Crystal & Space group & System & Method & Result \\
\hline
monoclinic Ti4PAsBiSb & P2/m & -1.5% (001) biaxial strain & r2SCAN meta-GGA & density of states within about 0.2 eV of the Fermi level 0.639 states/eV per atom; energy relative to the unstrained cell 4.371 meV/atom; mean in-plane stress, positive in tension -2.454 GPa \\
Ti6Ga2C & P-62m & - & DFT-LDA & density of states within about 0.2 eV of the Fermi level 0.825 states/eV per atom \\
tetragonal hafnium ruthenium antimonide (HfRu2Sb2) & I4/mmm & - & HSE06 hybrid DFT & density of states within about 0.2 eV of the Fermi level 0.360 states/eV per atom \\
orthorhombic Y2InSn intermetallic & Amm2 & - & optB88-vdW & density of states within about 0.2 eV of the Fermi level 0.755 states/eV per atom; mean Fermi velocity 3.447 10⁵ m/s \\